Calculated properties

crystal & case & functional & remark & 0 K thermochemical threshold energy [eV] \\
\hline
gas-phase ion-pair formation e⁻ + AsHMe → AsH⁻ + CH3⁺ + e⁻ & - & ωB97M-V//ωB97X-D3(BJ) & not checked against measurements & 11.21 \\
the gas-phase dissociative electron attachment e⁻ + SiMeCl3 → SiMeCl2⁻ + Cl & - & r2SCAN-D4//ωB97X-D3(BJ) & not checked against measurements & 2.71 \\
gas-phase dissociative ionization e⁻ + Mo(CO)(PMe3) → Mo(CO)⁺ + PMe3 + 2 e⁻ & - & ωB97M-V//ωB97X-D3(BJ) & not checked against measurements; far from the other functionals & 7.64 \\
the gas-phase ion-pair formation e⁻ + c-C4F7 → C4F6⁺ (SMILES FC1(F)[C]C(F)(F)C1(F)F) (rearranged) + F⁻ + e⁻ & parent molecule: heptafluorocyclobutyl radical & ωB97M-V//ωB97X-D3(BJ) & not checked against measurements & 8.83 \\
gas-phase formation of the bare Au⁺ ion via e⁻ + Au(CO) → Au⁺ + CO + 2e⁻ & - & B2GP-PLYP-D3(BJ)//ωB97X-D3(BJ) & not checked against measurements & 9.87 \\
gas-phase dissociative electron attachment e⁻ + Hthd → (CH3)2CC(OH)CHC(O)C(CH3)3 + CH3⁻ & parent molecule: 2,2,6,6-tetramethyl-3,5-heptanedione (enol) & ωB97M-V//ωB97X-D3(BJ) & not checked against measurements & 3.11 \\
gas-phase dissociative ionization e⁻ + GaH3(py) → GaH3 + pyridine⁺ + 2 e⁻ & py: pyridine & r2SCAN-D4//ωB97X-D3(BJ) & not checked against measurements & 9.84 \\
gas-phase dissociative electron attachment e⁻ + Sb(SiMe3) → Sb + SiMe3⁻ & - & r2SCAN-D4//ωB97X-D3(BJ) & not checked against measurements & 1.57 \\
gas-phase ion-pair formation e⁻ + Si(NMe2)2(OMe) → Si(NMe2)(OMe)⁺ + NMe2⁻ + e⁻ & - & PBE0-D3(BJ)//ωB97X-D3(BJ) & not checked against measurements & 9.42 \\
gas-phase ion-pair formation e⁻ + SiI(NMe2) → SiI⁺ + NMe2⁻ + e⁻ & - & r2SCAN-D4//ωB97X-D3(BJ) & not checked against measurements & 10.61 \\
gas-phase ion-pair formation e⁻ + GeMe3Cl → GeMe2Cl⁺ + CH3⁻ + e⁻ & - & PBE0-D3(BJ)//ωB97X-D3(BJ) & not checked against measurements & 10.31 \\
gas-phase dissociative electron attachment e⁻ + AsH(vinyl) → As(vinyl)⁻ + H & - & PBE0-D3(BJ)//ωB97X-D3(BJ) & not checked against measurements & 1.82 \\
gas-phase dissociative electron attachment e⁻ + GaMe2(hfac) → GaMe(hfac)⁻ + CH3 & hfac: hexafluoroacetylacetonato & B2GP-PLYP-D3(BJ)//ωB97X-D3(BJ) & not checked against measurements; a ground state's spin is unsure & 1.42 \\
the gas-phase dissociative electron attachment e⁻ + SiMe2(nPr) → SiMe2 + nPr⁻ & - & r2SCAN-D4//ωB97X-D3(BJ) & not checked against measurements & 2.82 \\
the gas-phase dissociative ionization e⁻ + La(iPrCp)2 → La(iPrCp)⁺ (rearranged) + iPrCp + 2 e⁻ & - & PBE0-D3(BJ)//ωB97X-D3(BJ) & not checked against measurements & 8.72 \\
gas-phase dissociative electron attachment e⁻ + Se(vinyl)Cl → SeCl + C2H3⁻ & - & PBE0-D3(BJ)//ωB97X-D3(BJ) & not checked against measurements & 2.50 \\